Calculated properties

Sc4Sn (Imma, orthorhombic); r²SCAN; net spin magnetic moment including spin–orbit interaction 3.17 μB per formula unit
Fe2Rh3 (I4/mmm, tetragonal); r²SCAN; total magnetic moment per atom 1.98 μB per atom
WMo (C2/m); r²SCAN; imaginary dielectric function ε2 (interband only) at 3 eV 24; imaginary dielectric function ε2 (interband only) at 5 eV 26
Ca3MgGa (Pm-3m, cubic); r²SCAN; ⟨q_Bader⟩(Ca) 1.19 e; ⟨q_Bader⟩(Mg) -1.24 e; ⟨q_Bader⟩(Ga) -2.34 e